Crystal & Symmetry & System & Method & Remark & Work function [eV] \\
\hline
tetragonal Ca$_2$PdH$_4$ & I4/mmm, no. 139 & (100) surface plane, 8.8 Å thick film & MGGAC & doubtful & 3.59 \\